Relaxed structures from a DFT study of interstitial Pt at the Lomer edge dislocation in Si (Fd-3m)

They can include metastable forms and reference structures, such as a clean host or a free molecule. Learned potentials proposed many of the starting structures, and made any amorphous part.

The defect in the dipole's cell (PtSi560, charge -2), relaxed in r2SCAN:
561
Lattice="19.118 -19.3038 -1.9265 19.1181 19.3038 1.9234 0 0 15.3992" pbc="T T T"
Si 29.341 -4.501 -0.066
Si 19.209 -17.245 -0.003
Si 21.225 -15.862 -0.006
Si 17.396 -15.841 -0.004
Si 15.891 -11.689 -0.003
Si 19.633 -11.74 -0.007
Si 23.479 -11.726 -0.011
Si 12.125 -11.565 0.003
Si 25.457 -10.357 -0.013
Si 14.049 -10.3 0
Si 17.782 -10.325 -0.005
Si 21.556 -10.345 -0.012
Si 8.282 -6.475 0.004
Si 12.122 -6.474 0.002
Si 15.83 -6.312 0
Si 19.532 -6.197 -0.011
Si 23.388 -6.175 -0.01
Si 27.368 -5.995 -0.038
Si 31.28 -6.007 -0.026
Si 10.201 -5.239 0.003
Si 6.5 -5.025 0.002
Si 13.903 -5.022 0.002
Si 17.582 -4.815 -0.008
Si 21.392 -4.802 -0.012
Si 25.276 -4.753 -0.004
Si 33.368 -4.739 -0.006
Si 9.012 -1.243 0.001
Si 11.393 -1.24 0.004
Si 5.425 -0.762 0
Si 14.975 -0.76 -0.003
Si 1.558 -0.705 0
Si 18.819 -0.704 -0.001
Si 22.665 -0.664 -0.003
Si 35.928 -0.664 -0.003
Si 31.999 -0.55 -0.01
Si 26.49 -0.45 0.077
Si 18.857 -18.591 1.92
Si 17.584 -14.486 1.92
Si 21.403 -14.491 1.919
Si 19.535 -13.107 1.918
Si 23.405 -13.129 1.915
Si 15.82 -13.004 1.922
Si 10.198 -9.018 1.93
Si 14.051 -9.018 1.928
Si 17.783 -8.989 1.922
Si 21.553 -8.959 1.914
Si 25.459 -8.915 1.904
Si 29.313 -8.906 1.908
Si 8.267 -7.751 1.929
Si 12.129 -7.75 1.928
Si 15.894 -7.627 1.925
Si 19.629 -7.566 1.915
Si 23.467 -7.571 1.913
Si 27.386 -7.451 1.895
Si 10.202 -3.991 1.927
Si 6.591 -3.722 1.926
Si 13.814 -3.718 1.927
Si 17.392 -3.458 1.916
Si 21.202 -3.436 1.913
Si 25.137 -3.342 1.908
Si 33.473 -3.337 1.917
Si 29.303 -3.081 1.887
Si 8.513 -2.477 1.926
Si 11.89 -2.475 1.929
Si 4.996 -2.097 1.925
Si 15.41 -2.093 1.923
Si 19.196 -2.046 1.922
Si 23.038 -2.017 1.918
Si 35.58 -2.017 1.919
Si 27.015 -1.88 1.915
Si 31.577 -1.89 1.914
Si 7.949 1.901 1.923
Si 12.446 1.903 1.927
Si 3.949 2.027 1.923
Si 16.429 2.032 1.932
Si 20.273 2.062 1.929
Si 34.53 2.1 1.92
Si 30.985 2.45 1.916
Si 27.605 2.474 1.925
Si 10.2 3.12 1.925
Si 6.054 3.349 1.92
Si 14.336 3.355 1.934
Si 18.269 3.447 1.935
Si 22.063 3.494 1.947
Si 25.68 3.72 1.933
Si 32.909 3.702 1.92
Si 29.304 3.978 1.926
Si 8.262 7.496 1.917
Si 12.127 7.496 1.922
Si 16.027 7.579 1.93
Si 19.863 7.575 1.934
Si 23.606 7.624 1.932
Si 27.379 7.742 1.93
Si 10.198 8.943 1.916
Si 14.055 8.945 1.924
Si 17.945 8.967 1.931
Si 21.717 8.986 1.93
Si 25.455 9.006 1.929
Si 29.312 9.006 1.927
Si 23.691 12.99 1.927
Si 16.128 13.134 1.928
Si 19.989 13.107 1.928
Si 18.131 14.498 1.924
Si 21.941 14.487 1.925
Si 24.032 2.145 1.963
Si 19.207 -17.246 3.845
Si 21.224 -15.863 3.843
Si 17.393 -15.844 3.844
Si 19.631 -11.741 3.843
Si 23.479 -11.724 3.837
Si 25.459 -10.353 3.833
Si 17.779 -10.328 3.847
Si 21.554 -10.348 3.839
Si 15.831 -6.31 3.849
Si 19.533 -6.198 3.839
Si 23.392 -6.168 3.833
Si 27.347 -6.021 3.827
Si 31.268 -6.019 3.829
Si 17.585 -4.815 3.842
Si 21.395 -4.806 3.839
Si 25.281 -4.739 3.832
Si 33.338 -4.734 3.841
Si 29.305 -4.552 3.817
Si 5.42 -0.762 3.849
Si 14.981 -0.761 3.847
Si 1.549 -0.707 3.848
Si 18.835 -0.707 3.846
Si 22.695 -0.669 3.841
Si 35.911 -0.665 3.844
Si 26.63 -0.542 3.845
Si 31.964 -0.544 3.842
Si 7.555 0.549 3.848
Si 3.613 0.672 3.847
Si 34.101 0.766 3.843
Si 28.104 1.236 3.848
Si 10.196 4.583 3.848
Si 6.18 4.749 3.844
Si 33.009 5.008 3.846
Si 8.239 6.049 3.843
Si 14.053 10.384 3.843
Si 12.133 11.843 3.829
Si 22.127 15.845 3.849
Si 18.303 15.871 3.848
Si 20.319 17.253 3.847
Si 15.888 -11.694 3.851
Si 12.122 -11.574 3.858
Si 14.045 -10.305 3.854
Si 8.28 -6.474 3.853
Si 12.121 -6.473 3.852
Si 10.2 -5.238 3.852
Si 6.496 -5.024 3.851
Si 13.904 -5.021 3.852
Si 9.011 -1.242 3.851
Si 11.394 -1.239 3.854
Si 12.848 0.553 3.853
Si 16.782 0.681 3.857
Si 20.641 0.718 3.852
Si 24.494 0.775 3.856
Si 30.49 1.233 3.852
Si 14.207 4.751 3.856
Si 18.091 4.815 3.857
Si 21.894 4.838 3.868
Si 25.598 5.021 3.857
Si 29.309 5.225 3.853
Si 12.154 6.051 3.85
Si 16.099 6.179 3.856
Si 19.949 6.213 3.862
Si 23.668 6.308 3.856
Si 27.388 6.463 3.854
Si 31.229 6.462 3.851
Si 21.727 10.319 3.856
Si 25.462 10.288 3.855
Si 17.953 10.354 3.855
Si 16.04 11.738 3.851
Si 19.883 11.741 3.853
Si 23.618 11.677 3.853
Si 18.858 -18.591 5.769
Si 17.584 -14.486 5.768
Si 21.404 -14.49 5.767
Si 19.535 -13.107 5.767
Si 23.406 -13.127 5.763
Si 15.817 -13.009 5.779
Si 10.197 -9.017 5.779
Si 14.052 -9.015 5.776
Si 17.784 -8.988 5.771
Si 21.555 -8.957 5.761
Si 25.454 -8.923 5.759
Si 29.31 -8.912 5.761
Si 8.266 -7.75 5.778
Si 12.129 -7.75 5.777
Si 15.895 -7.625 5.774
Si 19.63 -7.566 5.765
Si 23.47 -7.569 5.759
Si 27.378 -7.467 5.758
Si 10.202 -3.99 5.777
Si 6.591 -3.721 5.776
Si 13.815 -3.717 5.777
Si 17.396 -3.458 5.766
Si 21.21 -3.436 5.762
Si 25.148 -3.346 5.755
Si 33.466 -3.339 5.767
Si 29.304 -3.103 5.751
Si 8.512 -2.476 5.776
Si 11.891 -2.475 5.779
Si 4.994 -2.097 5.774
Si 15.413 -2.093 5.772
Si 19.202 -2.048 5.773
Si 23.051 -2.021 5.765
Si 35.574 -2.019 5.768
Si 27.041 -1.896 5.76
Si 31.567 -1.896 5.764
Si 7.949 1.901 5.772
Si 12.448 1.902 5.776
Si 3.948 2.026 5.771
Si 16.435 2.03 5.78
Si 20.282 2.058 5.775
Si 24.072 2.105 5.777
Si 34.524 2.098 5.768
Si 27.611 2.467 5.777
Si 30.992 2.464 5.779
Si 10.201 3.119 5.774
Si 6.054 3.349 5.769
Si 14.339 3.353 5.782
Si 18.276 3.444 5.782
Si 22.088 3.469 5.782
Si 25.687 3.712 5.779
Si 32.915 3.71 5.776
Si 29.303 3.979 5.78
Si 8.262 7.498 5.765
Si 12.125 7.498 5.77
Si 16.025 7.581 5.777
Si 19.859 7.581 5.78
Si 23.613 7.617 5.784
Si 27.384 7.735 5.782
Si 10.196 8.946 5.763
Si 14.052 8.948 5.77
Si 17.942 8.969 5.779
Si 21.722 8.981 5.781
Si 25.459 9.001 5.78
Si 29.313 9.003 5.778
Si 23.686 12.993 5.776
Si 16.111 13.143 5.772
Si 19.979 13.111 5.775
Si 18.116 14.5 5.772
Si 21.933 14.488 5.774
Si 19.211 -17.245 7.693
Si 21.226 -15.862 7.692
Si 17.399 -15.84 7.691
Si 15.891 -11.691 7.7
Si 19.632 -11.741 7.693
Si 23.479 -11.726 7.689
Si 12.124 -11.568 7.703
Si 25.458 -10.357 7.688
Si 14.047 -10.302 7.7
Si 17.781 -10.326 7.696
Si 21.556 -10.347 7.688
Si 8.28 -6.473 7.702
Si 12.121 -6.472 7.701
Si 15.832 -6.309 7.698
Si 19.535 -6.196 7.688
Si 23.392 -6.171 7.681
Si 27.351 -6.024 7.682
Si 31.272 -6.025 7.684
Si 10.2 -5.238 7.702
Si 6.497 -5.024 7.7
Si 13.904 -5.021 7.701
Si 17.586 -4.815 7.692
Si 21.397 -4.805 7.689
Si 25.282 -4.746 7.679
Si 33.34 -4.737 7.691
Si 29.311 -4.553 7.685
Si 9.012 -1.242 7.7
Si 11.394 -1.239 7.703
Si 5.421 -0.762 7.699
Si 14.982 -0.76 7.696
Si 1.551 -0.707 7.697
Si 18.837 -0.707 7.695
Si 22.695 -0.67 7.686
Si 35.914 -0.666 7.692
Si 26.626 -0.552 7.679
Si 31.969 -0.552 7.692
Si 7.556 0.549 7.698
Si 12.849 0.553 7.702
Si 3.614 0.672 7.696
Si 16.783 0.681 7.707
Si 20.643 0.717 7.701
Si 24.493 0.773 7.699
Si 34.103 0.764 7.692
Si 28.108 1.216 7.694
Si 30.493 1.222 7.701
Si 10.196 4.583 7.696
Si 6.18 4.749 7.693
Si 14.207 4.751 7.703
Si 18.092 4.813 7.703
Si 21.891 4.841 7.691
Si 25.609 5.006 7.711
Si 33.005 5 7.71
Si 29.305 5.205 7.719
Si 8.239 6.049 7.692
Si 12.154 6.05 7.698
Si 16.1 6.176 7.701
Si 19.949 6.214 7.699
Si 23.676 6.298 7.707
Si 27.391 6.456 7.707
Si 31.223 6.45 7.708
Si 21.723 10.321 7.701
Si 25.46 10.29 7.702
Si 14.051 10.381 7.692
Si 17.949 10.357 7.702
Si 16.033 11.743 7.697
Si 19.879 11.743 7.7
Si 23.616 11.679 7.7
Si 12.128 11.837 7.685
Si 22.125 15.845 7.699
Si 18.298 15.871 7.697
Si 20.316 17.253 7.696
Si 18.873 -18.589 9.618
Si 17.583 -14.487 9.62
Si 21.403 -14.492 9.618
Si 19.535 -13.107 9.618
Si 23.405 -13.129 9.614
Si 15.817 -13.008 9.624
Si 10.198 -9.017 9.627
Si 14.052 -9.014 9.624
Si 17.786 -8.987 9.62
Si 21.557 -8.956 9.611
Si 25.46 -8.921 9.612
Si 29.317 -8.916 9.611
Si 8.266 -7.751 9.627
Si 12.129 -7.75 9.626
Si 15.896 -7.625 9.622
Si 19.632 -7.564 9.614
Si 23.474 -7.569 9.608
Si 27.388 -7.463 9.615
Si 10.203 -3.991 9.627
Si 6.592 -3.721 9.625
Si 13.815 -3.717 9.626
Si 17.394 -3.457 9.615
Si 21.205 -3.434 9.612
Si 25.13 -3.35 9.596
Si 33.479 -3.341 9.616
Si 29.306 -3.094 9.626
Si 8.514 -2.476 9.625
Si 11.891 -2.475 9.628
Si 4.997 -2.096 9.624
Si 15.412 -2.093 9.622
Si 19.199 -2.046 9.623
Si 23.042 -2.014 9.615
Si 35.585 -2.019 9.617
Si 27.001 -1.891 9.607
Si 31.581 -1.897 9.619
Si 7.95 1.901 9.622
Si 12.446 1.903 9.625
Si 3.951 2.027 9.62
Si 16.43 2.032 9.628
Si 20.274 2.061 9.621
Si 34.537 2.1 9.613
Si 24.018 2.153 9.584
Si 27.615 2.415 9.641
Si 10.201 3.12 9.623
Si 6.055 3.349 9.618
Si 14.336 3.355 9.631
Si 18.271 3.446 9.631
Si 22.056 3.503 9.615
Si 25.696 3.693 9.635
Si 32.902 3.687 9.635
Si 29.297 3.947 9.647
Si 8.262 7.494 9.615
Si 12.127 7.494 9.62
Si 16.03 7.574 9.623
Si 19.865 7.572 9.627
Si 23.608 7.62 9.625
Si 27.379 7.738 9.628
Si 10.197 8.94 9.615
Si 14.059 8.937 9.613
Si 17.947 8.963 9.625
Si 21.719 8.983 9.625
Si 25.456 9.004 9.626
Si 29.312 9.004 9.626
Si 23.687 12.993 9.624
Si 16.113 13.141 9.621
Si 19.981 13.11 9.624
Si 18.118 14.499 9.621
Si 21.935 14.488 9.623
Si 30.979 2.422 9.652
Si 26.395 -0.494 11.448
Si 19.209 -17.245 11.545
Si 21.225 -15.863 11.543
Si 17.395 -15.842 11.545
Si 15.891 -11.69 11.547
Si 19.633 -11.74 11.542
Si 23.479 -11.726 11.539
Si 12.123 -11.567 11.55
Si 25.458 -10.358 11.537
Si 14.047 -10.301 11.548
Si 17.781 -10.325 11.545
Si 21.556 -10.346 11.537
Si 15.833 -6.31 11.547
Si 19.537 -6.196 11.537
Si 23.399 -6.169 11.53
Si 31.317 -6.063 11.511
Si 27.379 -6.013 11.54
Si 17.585 -4.814 11.541
Si 21.399 -4.802 11.539
Si 25.291 -4.742 11.524
Si 33.375 -4.745 11.537
Si 29.396 -4.597 11.512
Si 9.013 -1.243 11.55
Si 5.427 -0.762 11.548
Si 14.976 -0.76 11.545
Si 1.564 -0.706 11.546
Si 18.822 -0.703 11.544
Si 22.672 -0.662 11.533
Si 35.942 -0.666 11.539
Si 32.036 -0.56 11.543
Si 7.559 0.55 11.547
Si 3.621 0.673 11.546
Si 34.136 0.77 11.534
Si 24.391 0.876 11.517
Si 10.196 4.582 11.547
Si 6.18 4.748 11.543
Si 25.595 5.016 11.548
Si 8.239 6.048 11.543
Si 12.155 6.05 11.549
Si 23.667 6.307 11.55
Si 31.225 6.457 11.549
Si 17.958 10.35 11.548
Si 21.727 10.318 11.549
Si 14.068 10.364 11.534
Si 16.045 11.733 11.541
Si 19.884 11.74 11.547
Si 23.618 11.678 11.549
Si 12.153 11.809 11.522
Si 22.129 15.845 11.548
Si 18.307 15.869 11.545
Si 20.322 17.253 11.545
Si 8.282 -6.475 11.552
Si 12.123 -6.473 11.55
Si 10.202 -5.238 11.551
Si 6.5 -5.024 11.55
Si 13.905 -5.021 11.551
Si 11.394 -1.24 11.553
Si 12.846 0.554 11.552
Si 16.774 0.684 11.556
Si 20.627 0.722 11.551
Si 28.077 1.194 11.612
Si 30.497 1.165 11.597
Si 14.207 4.75 11.554
Si 18.091 4.814 11.554
Si 21.893 4.836 11.553
Si 33.005 5.003 11.552
Si 29.302 5.221 11.554
Si 16.099 6.178 11.554
Si 19.95 6.212 11.556
Si 27.383 6.461 11.552
Si 25.461 10.289 11.551
Pt 28.59 -1.157 12.539
Si 29.635 -3.088 13.36
Si 18.866 -18.589 13.471
Si 17.584 -14.486 13.47
Si 21.404 -14.491 13.468
Si 19.535 -13.107 13.468
Si 23.405 -13.129 13.464
Si 15.819 -13.005 13.472
Si 10.197 -9.017 13.477
Si 14.052 -9.015 13.474
Si 17.785 -8.987 13.469
Si 21.557 -8.955 13.461
Si 25.457 -8.921 13.46
Si 29.317 -8.912 13.461
Si 8.266 -7.751 13.477
Si 12.129 -7.75 13.475
Si 15.896 -7.625 13.472
Si 19.631 -7.564 13.463
Si 23.474 -7.566 13.46
Si 27.385 -7.466 13.458
Si 10.204 -3.992 13.477
Si 6.6 -3.723 13.476
Si 13.81 -3.719 13.476
Si 17.379 -3.459 13.465
Si 21.17 -3.432 13.461
Si 25.032 -3.394 13.465
Si 33.62 -3.365 13.469
Si 8.518 -2.477 13.475
Si 11.889 -2.475 13.478
Si 5.01 -2.096 13.474
Si 15.403 -2.092 13.472
Si 19.175 -2.042 13.474
Si 22.996 -2.012 13.467
Si 35.66 -2.022 13.467
Si 31.78 -1.929 13.463
Si 26.553 -1.649 13.477
Si 7.95 1.901 13.472
Si 12.446 1.903 13.476
Si 3.95 2.027 13.471
Si 16.429 2.033 13.48
Si 20.272 2.063 13.475
Si 24.037 2.142 13.491
Si 34.53 2.098 13.468
Si 30.975 2.448 13.493
Si 27.592 2.484 13.496
Si 10.2 3.12 13.474
Si 6.055 3.349 13.469
Si 14.336 3.355 13.482
Si 18.269 3.448 13.484
Si 22.065 3.491 13.486
Si 25.67 3.73 13.483
Si 32.906 3.696 13.475
Si 29.298 3.979 13.481
Si 8.263 7.495 13.466
Si 12.127 7.495 13.472
Si 16.028 7.578 13.478
Si 19.863 7.575 13.481
Si 23.607 7.621 13.476
Si 27.378 7.739 13.477
Si 10.199 8.94 13.467
Si 14.056 8.943 13.471
Si 17.945 8.966 13.478
Si 21.719 8.984 13.476
Si 25.454 9.005 13.476
Si 29.311 9.005 13.475
Si 23.692 12.991 13.474
Si 16.135 13.131 13.464
Si 19.992 13.107 13.472
Si 18.134 14.498 13.47
Si 21.943 14.488 13.473
Si 7.557 0.55 15.398
Si 12.845 0.554 15.402
Si 3.618 0.673 15.397
Si 16.773 0.684 15.408
Si 20.622 0.722 15.403
Si 24.413 0.835 15.447
Si 34.115 0.768 15.396
Si 28.079 1.225 15.4
Si 30.473 1.192 15.399
Si 10.196 4.583 15.398
Si 6.18 4.748 15.394
Si 14.207 4.751 15.405
Si 18.09 4.816 15.407
Si 21.892 4.838 15.412
Si 25.591 5.027 15.41
Si 33.008 5.007 15.396
Si 29.306 5.23 15.404
Si 8.239 6.048 15.394
Si 12.155 6.05 15.4
Si 16.098 6.179 15.406
Si 19.949 6.213 15.409
Si 23.663 6.313 15.406
Si 27.384 6.466 15.404
Si 31.228 6.463 15.4
Si 21.726 10.32 15.402
Si 25.46 10.29 15.402
Si 14.059 10.376 15.396
Si 17.954 10.354 15.403
Si 16.041 11.74 15.398
Si 19.883 11.743 15.4
Si 23.617 11.679 15.4
Si 12.142 11.831 15.386
Si 22.15 15.842 15.399
Si 18.359 15.863 15.397
Si 20.352 17.253 15.396
